When Ca2Zr2N5 (space group P4/mmm) (on the lattice of Ba2Zr2N5) is calculated with DFT-r2SCAN, the average nearest-neighbor distance ⟨dNN⟩ is 2.308 angstrom and the first-shell ⟨d⟩ at the Ca site is 3.234 angstrom.

When orthorhombic Ni₃Pt₉Al₄ (space group No. 38) (keeping the Pd₃Pt₉Al₄ lattice) is calculated with DFT-r2SCAN, the average nearest-neighbor distance ⟨dNN⟩ is 2.603 angstrom and the first-shell ⟨d⟩ at the Ni site is 2.753 angstrom.

When monoclinic MgCdAgInS₄ (space group No. 8) ([001]–[010] shear strain: +1.8%) is calculated with DFT-r2SCAN, the average nearest-neighbor distance ⟨dNN⟩ is 2.458 angstrom, the shortest Mg–neighbor distance in the first coordination shell is 2.403 angstrom and the longest Mg bond length in the first coordination shell is 2.514 angstrom.

When tetragonal CuGaS₂ (space group No. 122) (keeping the CuGaSe₂ lattice) is calculated with DFT-PBEsol, the average nearest-neighbor distance ⟨dNN⟩ is 2.415 angstrom and the mean S-site bond distance (CN = 4) is 2.416 angstrom.